Task: estimate the optB88-vdW result for a gold-on-cobalt substitution in rhombohedral tantalum cobalt nickel silicide (TaCoNiSi3) [#160] (1 in every 4 substituted) (remark: doubtful: it includes the strain energy of another functional's geometry).
Answer: substitution energy 2.9 eV

Task: estimate the DFT (r2SCAN) result for a neutral palladium monovacancy (site 2 of 5) in tetragonal Rh-Pd-Ag compound RhPd12Ag3 [#123] (periodic cell with 32 atoms).
Answer: average outward movement of the atoms coordinating the defect site -0.020 angstrom and maximum change in position of a host atom 0.031 angstrom